First-principles data

harmonic transition-state theory on RPBE//rev-vdW-DF2 predicts that the reaction Ru(EtCp)2* → Ru(EtCp)* + (EtCp)* on Ru(0001) precovered with 7.5 NH per nm² (1.59 nm² cell) (remark: a lower path, on which other bonds change too, may exist; the path may rise further; only an estimate, as no saddle converged; may be too fast, as any rise to the separated fragments isn't counted) has a log10 of the reaction probability per collision from the gas (300 °C, if the layer doesn't block it) of -37.3. harmonic transition-state theory on RPBE//rev-vdW-DF2 gives CH₃OH(ads) → CH₃O(ads) + H(ads) on Mo(110) at a Br precoverage of 6.2 nm⁻² (1.12 nm² cell) (remark: any barrier to entering the layer is left out) a log10 of the reaction probability per collision from the gas (300 °C, if the layer doesn't block it) of -6.5.